DFT results

Ge(100)-(2×1), with one H on each dimer atom, etch step (*Ge)2GeI2 → the surface without it + GeI2(g) (GeI2 leaving; once the site has reacted with 1 HI), 1.28 nm² cell by RPBE//r2SCAN+rVV10 (remark: r2SCAN+rVV10 missed its lab check on barriers; the saddle may be that of another motion) → reaction barrier 0.53 eV, reverse barrier from the adsorbed products -0.16 eV, effective barrier (largest energy rise from an earlier to a later state along the pathway, including desorption) 0.69 eV
the reaction SiH3N(C(CH3)(NCH3))(CH3)* → Me-amd* + SiH3* on Co(0001), Me-amd: N,N'-dimethylacetamidinate by harmonic transition-state theory on r2SCAN+rVV10//rev-vdW-DF2 (remark: the same calculation in rev-vdW-DF2 missed its lab check on barriers; it probably has a faster way to split; only an estimate, as no saddle converged; a reactant or product has no intact minimum) → log10 of the site-normalized backward rate constant in s⁻¹ at unit coverages, 300 °C -8.8
transition state for diffusion of O into the Si-terminated hexagonal MoSi2(10-11) surface, the weakest-bound atom of a 5.6 O atoms/nm² adlayer (4 per cell), others kept on the surface, between its most stable site within 2.15 Å below the surface and that 2.15–4.3 Å deep by rev-vdW-DF2 → height of the oxygen atom over the uppermost atoms of the pristine surface -3.34 Å, distance between O and the closest Si atom 1.70 Å, distance between O and the closest Mo atom 2.05 Å, shortest distance from this oxygen atom to another oxygen atom of the layer 4.53 Å, partial charge on O from Bader analysis -1.63 e
0.5 ML O(3-fold hollow)/Mo(110)-(2×1), N atom (in C3H8N; bonded to 2 C, and to 2 Mo of the surface) of reacted Hf(NEtMe)4 (split into C9H24HfN3 (on Mo and O) and C3H8N (on Mo)), adsorbate coverage of 0.55 per nm² by RPBE ΔSCF on r2SCAN+rVV10 geometries (remark: not checked against measurements; other products may be lower) → core-level N 1s binding-energy shift (relative to N bonded to 2 C and Hf in gaseous Hf(NEtMe)4, after adding the adsorbate-free surface's work function) 0.37 eV
vapor-phase oxidative addition (OA) step Pt(CH2CHCH2)2 + SiHCl3 → PtH(CH2CHCH2)2(SiCl3) by PW6B95-D3(BJ)//ωB97X-D3(BJ) (remark: the same calculation in ωB97M-V missed its lab check on activation energies) → activation enthalpy at 298 K relative to the separated reactants on the singlet surface 30.6 kJ mol⁻¹
(2×1)-reconstructed Si0.5Ge0.5(100) surface with each dimer atom terminated by one hydrogen atom, etch step (*Ge)2(*SiH)Ge• + Br2(g) → (*Ge)2(*SiH)GeBr + Br(g) (the dangling bond taking Br from Br2), 1.22 nm² supercell by rev-vdW-DF2//r2SCAN+rVV10 (remark: r2SCAN+rVV10 missed its lab check on barriers; a higher saddle may lie on the way; no saddle was found; one random arrangement of the alloy; other bonds change too; semilocal DFT tends to lower or remove radicals' barriers; the by-product is still bonded) → effective barrier (largest energy rise from an earlier to a later state along the pathway, including desorption) 1.30 eV
CoSi2(111) with an Si-Co-Si surface trilayer, originally bare, with an adsorbed S density of 3.6 atoms nm⁻², reaction 1/2 S2(g) → S(surface), surface unit cell of 1.10 nm² by rev-vdW-DF2//r2SCAN+rVV10 (remark: not checked against measurements; a rebuilt layer, which a real surface needn't reach) → mean energy of reaction for building up this coverage from zero -1.93 eV, avg. reaction energy, initial coverage 0.9 nm⁻², final coverage as stated -1.95 eV
16-formula-unit anatase TiO2 cell containing 1 substitutional Pb_Ti and 2 interstitial H_i, lowest-energy config. found, stress σ = 0 by PBEsol (remark: the same calculation in r2SCAN+rVV10 missed its lab check; the rutile cell can't hold a distortion that may lower it; these methods wrongly put other TiO2 phases below rutile) → total energy with respect to the rutile phase -68.7 meV per formula unit
the first intermediate in the aqueous cleavage of the Ti-O bond of Ti(OH)3-OSi(OH)3 (a cluster model of a silicate of Ti) by F⁻, 3 further explicit waters, etchant at 1 mol/L, a path on which the metal first binds the new group; at this point: with the bond whole and a new group other than water on the metal by B3LYP-D4/C-PCM → angle subtended at the central atom by the added group and the leaving group 180 deg
baddeleyite-type HfO2, silicon incorporated on the hafnium sublattice next to strontium incorporated on the hafnium sublattice, charge -1, spin 1/2, about C1 symmetry, nucleus: Si with 5 O at 1.67 to 1.84 Å, part of the defect, 3.0 Å from the atom with the most spin by DD-PBE0 on HSE06 geometries (remark: this charge is never the stable one) → N↑ − N↓ in the atom's Voronoi cell -0.003 electrons
h-BN-like ZnO with 8.33% Sc and 4.17% compensating vacancies on the cation sublattice, constrained to be planar, zero stress, one Zn42Sc4O48 special quasirandom structure (SQS) by r2SCAN+rVV10 (remark: not checked against measurements) → total energy difference with respect to the wurtzite phase 52.5 meV per formula unit
Si-O bond breaking by HF(aq) in SiO2 modeled as a Si(OH)F2-OSiH3 cluster, 1 further explicit water, etchant at 1 mol/L, associative path by LC-ωPBE-D3(BJ)/SMD//B3LYP-D4 (remark: this method missed its lab check) → Int3 adduct free energy vs. free reactants (25 °C) 29.5 kJ mol⁻¹, Gibbs free energy of the product complex relative to the separated reactants at 25 °C 28.3 kJ mol⁻¹
H interstitial defect in a low-density amorphous InGaZnO4 network (4.75 g cm⁻³), number of atoms: 168, sample index: 4, Fermi level: CBM, reference: ½H2 by HSE06 (relaxed in HSE06) (remark: a learned potential made the glass; the activation energy is too high, to judge by measurements) → ΔEf(min) + ΔEm(long-range) for charge state +1 0.27 eV
beryllium and hafnium co-doped GaN, hexagonal BN-like polymorph with planarity enforced, 8.33% and 8.33% of cation sites respectively, zero stress, one Ga40Be4Hf4N48 special quasirandom structure (SQS) by r2SCAN+rVV10 → mean atomic charge of Ga from Bader analysis 1.69 e, mean atomic charge of Be from Bader analysis 1.74 e, mean atomic charge of Hf from Bader analysis 2.37 e, mean atomic charge of N from Bader analysis -1.75 e
tetragonal GeO2, technetium incorporated on the germanium sublattice, M_tot = 2 μ_B at q = +1, M_tot = 3 μ_B at q = 0 by HISS (remark: this method missed its lab check) → ε(1+/0) − Ev 1.51 eV, Ec − ε(1+/0) 3.53 eV
unpassivated GaP(110) surface, etch step CCl4(g) → CCl3 (near the surface, with no covalent bond to it) + Cl (on 1 Ga) (CCl4 breaking its C-Cl bond), surface unit cell of 1.25 nm² by r2SCAN+rVV10 (remark: not checked against measurements) → intrinsic barrier from the adsorbed state 0.46 eV, energy of the transition state relative to the isolated reactants -0.02 eV, reverse barrier 0.28 eV, overall energy barrier (largest energy rise from any state to any later state) 0.46 eV
Al(NH2)Cl2 + NH3 → Al(NH2)2Cl + HCl (gas-phase protonolysis) by collision-limit rate theory on PW6B95-D3(BJ)//ωB97X-D3(BJ) (remark: the same calculation in ωB97M-V missed its lab check on rates; no saddle was found, and the real rate may be far lower; the pair may be trapped as a complex) → common logarithm of an upper bound on the second-order rate coefficient in cm³ molecule⁻¹ s⁻¹ at 100 °C in the infinite-pressure limit -18.9, common logarithm of an upper bound on the second-order rate coefficient in cm³ molecule⁻¹ s⁻¹ at 200 °C in the infinite-pressure limit -16.8, common logarithm of an upper bound on the second-order rate coefficient in cm³ molecule⁻¹ s⁻¹ at 300 °C in the infinite-pressure limit -15.4, common logarithm of an upper bound on the second-order rate coefficient in cm³ molecule⁻¹ s⁻¹ at 400 °C in the infinite-pressure limit -14.4
TiCl* → Ti* + Cl* on Al3Ti(110), Al termination, Al(CH3) precoverage 5.7 nm⁻², 1.4 nm² surface supercell by r2SCAN+rVV10//rev-vdW-DF2 (remark: the same calculation in rev-vdW-DF2 missed its lab check on clean surfaces' barriers; the layer rearranges into a lower form than its reference; an adsorbed state may be short-lived; the layer has a lower arrangement that the search missed; the search may have missed a lower arrangement of the layer; no saddle, and the path may rise further) → maximum energy along the proposed path relative to the separately adsorbed products 0.67 eV
the reaction CCCHCHCC* → CCHCHCC* + C* on Ir(100) by optB88-vdW//rev-vdW-DF2 (remark: not checked against measurements) → ΔE_rxn (species adsorbed separately) 0.00 eV
amorphous 2:1:2 indium-gallium-zinc oxide, Zn atom (bonded to 4 O; 3.88 Å from the defect) at an O vacancy holding one H (charge -1; as H on metal; the missing O was bonded to 3 In and 1 Ga; nearest metals Ga at 1.8 Å, In at 2.2 Å, In at 2.4 Å, In at 2.5 Å and Ga at 3.4 Å) by r²SCAN (remark: not checked against measurements; a learned potential made the glass; it may ionize in a larger cell; metals trap two of the electrons, and in HSE06 such forms are almost never as stable as charge +1; without the cell's charged background, about 0.2 eV higher per unit of positive charge; with the core hole its sign may differ) → Zn 1s binding energy shift without final-state effects, relative to the Zn average in the defect-free film 0.24 eV, initial-state chemical shift of the Zn 1s XPS binding energy from the same atom's defect-free value -0.10 eV
Rh interstitial in a-GeSe2, ensemble mean over amorphous models, lowest-energy site in each by HSE06 on r2SCAN geometries (remark: not checked against measurements; a learned potential made the glass; the guest binds to a flaw of the glass in some cells; a charge between them is left out, as it didn't stay on the guest; inside a band) → ε(3+/1+) − Ev -0.59 eV
a-InGaO (In:Ga = 2:1), O atom (neighbours Ga at 1.87 Å (which has 4 O), Ga at 1.95 Å (4 O), Ga at 1.97 Å (5 O), In at 2.44 Å (6 O)), pristine structure from quench run 7, 1 eV line broadening, absolute energy scale set by the measured peak of ZnO by LAK with a full core hole on r2SCAN geometries (remark: such values missed their lab check; a learned potential made the glass) → photon energy at which the O K-edge absorption cross section first reaches 0.25 Mb 532.90 eV, intensity-weighted mean energy of the O K-edge absorption (528–548 eV) 538.76 eV, location of the 1st of 2 maxima in the O K-edge absorption cross-section 535.3 eV, O K-edge NEXAFS peak energy (2nd peak out of 2) 538.8 eV
diamond cubic Si, substitutional platinum next to substitutional sulfur, charge q = 0, electron spin 1, symmetry ≈ C_3v by DD-PBE0 on HSE06 geometries (remark: the ground state is unsure; sensitive to the k-mesh) → total spin population on the Pt atoms 0.44 electrons, total spin population on the S atoms 0.05 electrons, total spin population on the Si atoms 1.51 electrons
the gas-phase silylation SnCl2 + Si2Cl6 → Sn(SiCl3)Cl + SiCl4 by transition-state theory with Eckart tunneling on ωB97M-V//ωB97X-D3(BJ) (remark: not checked against measurements) → log10 P_rxn (per collision, T = 100 °C, high-pressure limit) -23.3, log10 P_rxn (per collision, T = 200 °C, high-pressure limit) -19.7, log10 P_rxn (per collision, T = 300 °C, high-pressure limit) -17.3, log10 P_rxn (per collision, T = 400 °C, high-pressure limit) -15.6
vapor-phase oxidative addition (OA) step Co(CH2CHCH2)(CO)2 + H2O → CoH(CH2CHCH2)(OH)(CO)2 by ωB97M-V//ωB97X-D3(BJ) (remark: this method missed its lab check on transition metals' reaction enthalpies; a species has a lower, rearranged form; the path may end in a higher isomer of the product) → enthalpy of reaction at 298 K 65.1 kJ mol⁻¹, Gibbs free energy of reaction at 100 °C and 1 bar 121.2 kJ mol⁻¹, Gibbs free energy of reaction at 200 °C and 1 bar 136.2 kJ mol⁻¹, Gibbs free energy of reaction at 300 °C and 1 bar 151.0 kJ mol⁻¹, Gibbs free energy of reaction at 400 °C and 1 bar 165.6 kJ mol⁻¹
O vacancy with extra H near the As-terminated GaAs(001)/Al2O3 interface, a-Al2O3 region, 1.8 Å from interface 1 (top face of As-terminated GaAs(001) facing Al2O3) by r²SCAN (remark: one site in one model; not checked against measurements) → Eb(H) at constant q = -1 (vs. free H atom, Eb > 0 means bound) 3.46 eV, energy cost of removing the bound H as a free atom with the Fermi energy at the valence band edge Ev of GaAs 2.40 eV, binding energy with respect to free atomic hydrogen for a mid-gap Fermi level in GaAs (positive means favourable) 2.65 eV, H binding energy Eb (free-atom reference, positive if bound, EF at the GaAs CBM) 3.08 eV
O interstitial near the amorphous Al2O3/amorphous InGaZn4O7 interface, 0.7 Å into the amorphous Al2O3 from interface 1, bonded to 1 Al + 3 Zn at charge +1, bonded to 1 Al + 1 Ga + 1 Zn at charge -2, Fermi level at the VBM of amorphous InGaZn4O7, against O2 molecules by r²SCAN (remark: one site in one model; not checked against measurements) → formation energy, charge state -1 1.30 eV
bare Ag(111), ordered monolayer of the phosphonic acid C7H9O3P (R-PO(OH)2 → RPO3H* + ½ H2, R = benzyl), 4.63 molecules per nm², 2 per cell by optB88-vdW on rev-vdW-DF2 geometries (remark: not checked against measurements) → energy of reaction per attached molecule starting from the unfunctionalised substrate and the gas (negative if downhill) -1.82 eV
bare, unpassivated (110) InP, Cl atom (bonded to In of the surface) of reacted SiH2Cl2 (split into ClH2Si (on P) and Cl (on In)), adsorbate coverage of 0.68 per nm² by r2SCAN on r2SCAN+rVV10 geometries (remark: other products may be lower) → Cl Bader charge (ground state) -0.63 e, Cl Bader charge (core-hole state, incl. hole charge) 0.06 e, number of electrons gained by the adsorbate on core-hole formation from Bader analysis, which overestimates the charge transfer 0.27
TaN (P-6m2), iridium incorporated on the tantalum sublattice, element-rich limits at μi = μi(pure element) or where a vacancy formation energy reaches zero, other compounds neglected by optB86b-vdW on r2SCAN geometries (remark: not checked against measurements; may not be converged with the cell's size) → Ir impurity formation energy in the Ta-rich limit, referenced to bulk Ir 4.87 eV, Ir impurity formation energy in the N-rich limit, referenced to bulk Ir 2.20 eV
cubic La2O3 (Ia-3), aluminum interstitial, μi = μi(pure element) for every species by rev-vdW-DF2 with HSE06 band edges (remark: a lower state may be missing; not checked against measurements) → formation energy for EF in the middle of the band gap -1.64 eV, defect charge state q (EF at midgap) 3 e
N on Si's site near the interface of SiO2 on Si(001) (model 2), 0.8 Å into the a-SiO2 from interface 1 by HSE06 (remark: one site in one model; one charge is only metastable; includes a wider rearrangement of the stack; its rebonding leaves an atom further out short of a bond; its depth differs with its charge; this method missed its lab check) → energy of the +1/0 charge transition level above the valence-band maximum of silicon 1.74 eV